Lu5Pt3 in P63/mcm
functional: r2SCAN meta-GGA
net magnetization: 0.00 μB/atom